1. rearranged form of bare β-Ga2O3(010), after adsorbing 20.4 H per nm², reaction H(g) → H(surface), 1.37 nm² cell: HSE06//r²SCAN+rVV10 (remark: not checked against measurements; a rebuilt layer, which a real surface needn't reach) average reaction energy from zero to this coverage -2.49 eV
2. bare α-Al2O3(0001), reacted Si2Cl6 (split into Cl5Si2 (on Al and O) and Cl (on Al)), coverage 0.73 per nm²: r²SCAN on r²SCAN+rVV10 geometries (remark: other products may be lower) change in vacuum level on adsorption (after minus before) 0.81 eV
3. the reaction MoO2(NH2)Br2* → MoO2(HBr)(NH)Br* on Mo/N-terminated β-Mo2N(001): rev-vdW-DF2 TS N···H distance (bond cleavage) 2.10 angstrom, Br-H bond length in the transition state (forming bond) 1.47 angstrom, magnitude of the imaginary vibrational wavenumber at the saddle point, slab kept rigid 109 cm^-1, net charge on the adsorbate at the saddle point (Bader partitioning) -1.69 e, ZPE correction to the forward barrier -0.18 eV
4. low-density amorphous InGaZnO4 (5.24 g/cm³), O atom (bonded to 1 In and 3 Zn; 3.15 Å from the defect) at interstitial H (charge -1; as a hydroxyl; nearest metals Zn at 2.4 Å, Ga at 2.6 Å, In at 2.6 Å, In at 2.7 Å and Ga at 2.9 Å): r2SCAN meta-GGA (remark: not checked against measurements; a learned potential made the glass; metals trap two of the electrons, and in HSE06 such forms are almost never as stable as charge +1; without the cell's charged background, about 0.2 eV higher per unit of positive charge; with the core hole its sign may differ) initial-state O 1s core-level binding energy shift relative to the O average in the defect-free film 0.00 eV, defect-induced initial-state shift in the O 1s binding energy of the same atom 0.30 eV